Computed values

r2SCAN molecular dynamics gives one impact of a neutral 6.8 eV Xe atom on clean Pt(111) (30° off normal, 0 K slab, initial line of flight 1.75 and 1.50 Å from two Pt atoms of the top layer, depth z positive into the slab from the outermost host atom) (remark: one trajectory, not a mean) a projectile dNN (t = 1.3 fs) of 4.46 Å, a projectile dNN (t = 24 fs) of 3.81 Å, a projectile dNN (t = 44.4 fs) of 3.24 Å, a projectile dNN (t = 64.9 fs) of 2.71 Å, a projectile dNN (t = 86.4 fs) of 2.29 Å and a projectile dNN (t = 96.3 fs) of 2.23 Å.